First-principles data

When Mo randomly substituted for Rh in elemental rhodium in #225 (defect-to-lattice-site ratio 2.9:100) is calculated with GGA-PBEsol, the typical Mo–Mo nearest-neighbor distance is 4.16 angstrom, the typical nearest-neighbor distance from Mo to Rh is 2.63 angstrom and the typical Rh–Rh nearest-neighbor distance is 2.66 angstrom.